orthorhombic PdCs2Se2 in Immm, no. 71, lattice parameters set to Cs2PdS2 values | r2SCAN | εs: 8.4
YTl2BiSeS3 in Pm | r2SCAN | εs: 53.2